Calculated properties

Within r2SCAN+rVV10, H₂O/porous graphene (one molecule, free-standing sheet, fused two-ring C10 unit removed, 8 rim atoms with one H each) (at the transition state for passing through) is found to have a widening of the opening (mean in-plane move of the nearest atoms away from the guest) of 0.07 Å.